DFT results

At the SevenNet-0 (machine-learned potential) level, TaNbTe8 (P422) shows a ΔHf of -0.34 eV per atom.